When ZnGaAlO4 [I-4] is calculated with r²SCAN+D3(BJ), the volume is 12.2 Å³ per atom.

We ran r²SCAN+rVV10 on SnInNb6 [#200] (under uniaxial strain of +2% in the [001] direction) and found that its volume is 18.6 Å³ per atom.

When PdCu4La [#216] is calculated with HISS, the volume is 15.8 Å³ per atom.

When Ta2MnRu [Fm-3m] is calculated with LDA, the volume is 14.4 Å³ per atom.

We ran r2SCAN on Zr4Ta4SiGe3 [I4mm] and found that its volume is 18.5 Å³ per atom.

We ran HSE06 on PdLaMgSi2 [#119] and found that its volume is 19.2 Å³ per atom.

We ran r2SCAN on K2NiF4-type rubidium tetrafluorozincate and found that its volume is 16.7 Å³ per atom.

We ran r2SCAN on InMn2AgTe4 [#121] (ε_biax = -1.5% in the (001) plane) and found that its volume is 32.3 Å³ per atom.

We ran r2SCAN on Ag3Cd2 [#71] and found that its volume is 18.4 Å³ per atom.

When TaMn3S8 [R-3m] is calculated with rVV10, the volume is 19.1 Å³ per atom.

We ran PET-OMAD-S (machine-learned potential) on rock-salt InSe [Fm-3m] and found that its volume is 24.5 Å³ per atom.

When ordered Sr0.75Ca0.25Sb2 [#8] is calculated with PET-OMat-S (machine-learned potential), the volume is 31.8 Å³ per atom.